Computed values

DFT-HSE06 predicts that MgS2O6F2 in P-3 has a calculated electronic band gap of a single layer of 8.39 eV.
r²SCAN+rVV10 with HSE06 band edges predicts that an antimony dopant on a tellurium site in CsAg5Te3 in P4_2/mnm (site 8i at 0.18 0.61 0, in the growth that favours it most) has a formation energy ΔEf with the Fermi level at the center of the bandgap of 0.57 eV.